Simulation summary

With GGA-PBE, we obtain for substitutional C on the N site (next to 3 Ge and 1 Zn) in rhombohedral ZnGeN₂ in R3m (1-in-14 replacement) a calculated HOMO-LUMO gap of 0.000 eV.